Computed values

Within DFT (r2SCAN), a Zn atom (bonded to 3 O; to 4 O without the defect; 1.52 Å from the defect) at an O vacancy (charge 0; the missing O was bonded to 1 Ga and 3 Zn; nearest metals Zn at 1.5 Å, Ga at 1.6 Å, Zn at 2.2 Å, Zn at 2.6 Å and Zn at 2.8 Å) in amorphous oxide with a metal composition of In:Ga:Zn = 1:1:4 (remark: such values missed their lab check; a learned potential made the glass; includes a lasting rearrangement of the glass) is found to have a C_Q(⁶⁷Zn) of 24.5 MHz and an EFG asymmetry parameter η of 0.35.